At the hybrid DFT (HSE06) level, Rb2K2AgAuP2 (space group Pm) (2 + 2 superlattice) (remark: doubtful) shows a harmonic average of the effective mass of holes over crystal directions of 4.553 m0.
At the DFT (r2SCAN) level, Fe$_2$CuCo$_2$NiCdGa (space group Pmm2) (superlattice with a 1 + 1 repeat) (remark: doubtful: it includes the strain energy of another functional's geometry) shows a formation enthalpy of 0.03 eV atom⁻¹.